Computed values

With r2SCAN, we obtain for a neutral Mn-on-Al antisite (next to 8 Cu and 4 Zn) in MnCu4ZnAl2 [P4/mmm] (32-atom cell) a density of states within about 0.4 eV of the Fermi energy of 0.365 states/eV per atom, a spin polarization near E_F of -26.10 %, a net spin magnetic moment per cell of 18.44 μB and a largest atomic spin magnetic moment of 3.888 μB.
With HSE12, we obtain for a substitutional Cd impurity at the Zn site in Mg₃PtPd₂Zn₃ [P-62m, #189] (1 in 9) a density of states within about 0.4 eV of the Fermi energy of 0.271 states/eV per atom.
With PBEsol, we obtain for a substitutional Pd impurity at the Ir site (site 1 of 3) in Y₂Ir₄CoSi₃ [P-4m2, #115] (1 in 16) a density of states within about 0.4 eV of the Fermi energy of 0.601 states/eV per atom, a spin polarization near E_F of -6.89 %, a net spin magnetic moment per cell of 3.813 μB and a largest atomic spin magnetic moment of 1.040 μB.
Calculations on a neutral V-on-Cr antisite (next to 1 Cr and 7 V) in V13Cr3 [Amm2] (32-atom cell) with r2SCAN yield a density of states within about 0.4 eV of the Fermi energy of 1.365 states/eV per atom.
With LDA, we obtain for a neutral N vacancy in Zr3N2 [R-3c] (30-atom cell) a density of states within about 0.4 eV of the Fermi energy of 0.573 states/eV per atom.
Calculations on a substitutional Ge impurity at the In site in ZnIn₂ [Fm-3m, #225] (1 in 16) with HSE06 (remark: doubtful) yield a density of states within about 0.4 eV of the Fermi energy of 0.278 states/eV per atom.
Calculations on neutral antisite Ni on the Mo sublattice in MoNi₂Si₂ [P4/mbm, #127] (30-atom cell) with r2SCAN+rVV10 yield a density of states within about 0.4 eV of the Fermi energy of 0.273 states/eV per atom.
With r2SCAN, we obtain for neutral antisite Ag on the Mg sublattice (12-fold site) in BaMg₆Ag₄ [P-6m2, #187] (33-atom cell) a density of states within about 0.4 eV of the Fermi energy of 0.501 states/eV per atom.